Simulation summary

Within r2SCAN, AlSiZr4 (No. 124) is found to have a colour CIELAB (L*) of 77, a colour CIELAB (a*) of -2, a colour CIELAB (b*) of 4 and a colour CIELAB (C*) of 4.
Within r2SCAN+rVV10, Ba2PdAuBi2 (P-6m2) is found to have a colour CIELAB (L*) of 73, a colour CIELAB (a*) of 0.00, a colour CIELAB (b*) of 7 and a colour CIELAB (C*) of 7.
Within r2SCAN, MgPtIn (P-62m) is found to have a colour CIELAB (L*) of 88, a colour CIELAB (a*) of -1, a colour CIELAB (b*) of 8 and a colour CIELAB (C*) of 8.
Within r2SCAN, CIn2La4 (No. 141) is found to have a colour CIELAB (L*) of 80, a colour CIELAB (a*) of 0.00, a colour CIELAB (b*) of 5 and a colour CIELAB (C*) of 5.
B4MnSc (No. 191) was studied in r2SCAN, where its colour CIELAB (L*) equals 75, its colour CIELAB (a*) equals -1, its colour CIELAB (b*) equals 4 and its colour CIELAB (C*) equals 4.
Within r2SCAN, Ti5Rh4Ga (P4/mmm) is found to have a colour CIELAB (L*) of 74, a colour CIELAB (a*) of 2, a colour CIELAB (b*) of 0.00 and a colour CIELAB (C*) of 2.
Within r2SCAN, InPtScZn (No. 216) is found to have a colour CIELAB (L*) of 76, a colour CIELAB (a*) of 1, a colour CIELAB (b*) of 8 and a colour CIELAB (C*) of 8.
rock-salt holmium monotelluride was studied in r2SCAN+rVV10, where its colour CIELAB (L*) equals 64, its colour CIELAB (a*) equals 9, its colour CIELAB (b*) equals 40 and its colour CIELAB (C*) equals 41.
Within r2SCAN, V2MnRh3 (Cmmm) is found to have a colour CIELAB (L*) of 84, a colour CIELAB (a*) of 0.00, a colour CIELAB (b*) of 1 and a colour CIELAB (C*) of 1.
Within r2SCAN, RuTa2Ti (No. 139) is found to have a colour CIELAB (L*) of 79, a colour CIELAB (a*) of 1, a colour CIELAB (b*) of -1 and a colour CIELAB (C*) of 2.
AsBa2CaO6 (No. 225) was studied in r2SCAN, where its colour CIELAB (L*) equals 31, its colour CIELAB (a*) equals -1, its colour CIELAB (b*) equals -4 and its colour CIELAB (C*) equals 5.
Ag2Au6Ge (No. 65) was studied in r2SCAN, where its colour CIELAB (L*) equals 90, its colour CIELAB (a*) equals 0.00, its colour CIELAB (b*) equals 14 and its colour CIELAB (C*) equals 14.
AlInNi2 (No. 194) was studied in r2SCAN, where its colour CIELAB (L*) equals 72, its colour CIELAB (a*) equals -1, its colour CIELAB (b*) equals -2 and its colour CIELAB (C*) equals 2.
Within r2SCAN, Ga5RhSc2 (No. 139) is found to have a colour CIELAB (L*) of 81, a colour CIELAB (a*) of 1, a colour CIELAB (b*) of 4 and a colour CIELAB (C*) of 4.
Within r2SCAN, Ga3Pd4Si (No. 146) is found to have a colour CIELAB (L*) of 81, a colour CIELAB (a*) of -3, a colour CIELAB (b*) of 6 and a colour CIELAB (C*) of 7.
Co3MnScZr (No. 160) was studied in r2SCAN, where its colour CIELAB (L*) equals 81, its colour CIELAB (a*) equals -1, its colour CIELAB (b*) equals 2 and its colour CIELAB (C*) equals 2.
Ca2Ge4Ir3Ti (No. 115) was studied in r2SCAN, where its colour CIELAB (L*) equals 79, its colour CIELAB (a*) equals 5, its colour CIELAB (b*) equals 4 and its colour CIELAB (C*) equals 7.
Within r2SCAN, CuInSc (No. 187) is found to have a colour CIELAB (L*) of 74, a colour CIELAB (a*) of 6, a colour CIELAB (b*) of 9 and a colour CIELAB (C*) of 11.
STeTi (No. 11) was studied in r2SCAN+rVV10, where its colour CIELAB (L*) equals 66, its colour CIELAB (a*) equals 6, its colour CIELAB (b*) equals 5 and its colour CIELAB (C*) equals 8.
Within r2SCAN, InRhRuZr (No. 216) is found to have a colour CIELAB (L*) of 73, a colour CIELAB (a*) of 5, a colour CIELAB (b*) of -1 and a colour CIELAB (C*) of 6.
AlAuGaSc (No. 47) was studied in r2SCAN, where its colour CIELAB (L*) equals 80, its colour CIELAB (a*) equals 1, its colour CIELAB (b*) equals 0.00 and its colour CIELAB (C*) equals 1.
W4Fe3 (P6/mmm) was studied in r2SCAN, where its colour CIELAB (L*) equals 82, its colour CIELAB (a*) equals 2, its colour CIELAB (b*) equals 1 and its colour CIELAB (C*) equals 2.
Sr2PdCu3Ga4 (P-4m2) was studied in r2SCAN, where its colour CIELAB (L*) equals 89, its colour CIELAB (a*) equals 0.00, its colour CIELAB (b*) equals 8 and its colour CIELAB (C*) equals 8.
La8SSi3Te4 (No. 166) was studied in r2SCAN+rVV10, where its colour CIELAB (L*) equals 62, its colour CIELAB (a*) equals 0.00, its colour CIELAB (b*) equals -3 and its colour CIELAB (C*) equals 3.
HfMg3Pd4 (No. 139) was studied in r2SCAN, where its colour CIELAB (L*) equals 77, its colour CIELAB (a*) equals 3, its colour CIELAB (b*) equals 10 and its colour CIELAB (C*) equals 10.
Within r2SCAN, Ga4Ru3Sc (No. 51) is found to have a colour CIELAB (L*) of 78, a colour CIELAB (a*) of -2, a colour CIELAB (b*) of 6 and a colour CIELAB (C*) of 6.
Ni2YbZn3 (No. 191) was studied in r2SCAN, where its colour CIELAB (L*) equals 77, its colour CIELAB (a*) equals 3, its colour CIELAB (b*) equals -3 and its colour CIELAB (C*) equals 5.
LaPSb2 (No. 6) was studied in r2SCAN+rVV10, where its colour CIELAB (L*) equals 78, its colour CIELAB (a*) equals 2, its colour CIELAB (b*) equals 4 and its colour CIELAB (C*) equals 5.
Sr3ScZr2As6 (C2/m) was studied in r2SCAN+rVV10, where its colour CIELAB (L*) equals 69, its colour CIELAB (a*) equals -3, its colour CIELAB (b*) equals 14 and its colour CIELAB (C*) equals 15.
Co2Ga9Sr (No. 191) was studied in r2SCAN, where its colour CIELAB (L*) equals 83, its colour CIELAB (a*) equals -1, its colour CIELAB (b*) equals 3 and its colour CIELAB (C*) equals 4.
Ge2PtRhSr (No. 129) was studied in r2SCAN, where its colour CIELAB (L*) equals 83, its colour CIELAB (a*) equals -1, its colour CIELAB (b*) equals 14 and its colour CIELAB (C*) equals 14.
Ga8InZn6 (No. 148) was studied in r2SCAN, where its colour CIELAB (L*) equals 94, its colour CIELAB (a*) equals 0.00, its colour CIELAB (b*) equals -1 and its colour CIELAB (C*) equals 1.